According to DFT (r2SCAN), Co₃Ir₄Sb (P4/mmm) has a site magnetic moment (max.) of 2.27 Bohr magnetons, a net magnetization of 0.36 T, a Fermi-level spin polarization magnitude of 24 % and a min(E_non-FM) − E_FM of -65 meV per magnetic atom. According to DFT (r2SCAN), P₃O₇ (Pnma) has a density of 2.72 g/cm^3, an energy above the convex hull of competing phases of 25 meV per atom and an atomization energy per atom of 5.05 eV/atom. According to an optimally tuned hybrid (PBE-based, with a spin-orbit correction), Sr₃Al₃TaSi₂O₁₄ (P321) has a calculated E_g^dir − E_g (optimally tuned hybrid) of 0.05 eV. At the DFT (r2SCAN) level, MgZn₂GaN₃ (Cm) shows an elastic shear modulus of 77 GPa and a Young's modulus of elasticity of 198 GPa. At the r²SCAN+rVV10 level, the KTlBr₄(210) surface (Pnma) (remark: perhaps lowered by a distortion) shows a surface energy σ of 0.14 J m-2. At the r²SCAN+rVV10 level, the Bi₂FeMoO₇(010) surface (Cc) shows a surface energy σ of 0.92 J m-2. At the r²SCAN+rVV10 level, CoNb2Mo2S8 (Imm2) shows a calculated E_gap of 0.14 eV. According to r²SCAN+U, Ni₇O₈ (P-3m1) has an E_form of -1.11 eV/atom. At the LAK level, SrCaSi (P-62m) shows an E_form of -0.43 eV/atom. At the DFT (r2SCAN) level, SrSnC (Cmcm) shows a mean atomic volume of 25.1 Å3/atom. According to DFT (r2SCAN), MgCoRh₂ (Fm-3m) has an incompressibility of 171 GPa. According to r²SCAN+U, Ni₆TiO₈ (Fm-3m) has a mean atomic volume of 9.8 Å3/atom. According to DFT (r2SCAN), MgCrN₂ (R-3m) has a density of 4.71 g/cm^3, an energy above the convex hull of competing phases of 32 meV per atom, an atomization energy per atom of 4.53 eV/atom and a DOS at the Fermi level of 0.26 per eV per atom. At the r²SCAN+rVV10 level, ScInHfS₅ (I4₁/amd) shows a mean atomic volume of 23.1 Å3/atom. According to AFQMC on cohesion (against r²SCAN), scheelite-type strontium molybdate has a change in cohesive energy on going from DFT to auxiliary-field QMC of -0.03 eV/atom. At the DFT (r2SCAN) level, the Zr₂Nb₄Mn₇(10-17) surface (R-3m) shows a surface energy σ of 2.26 J m-2.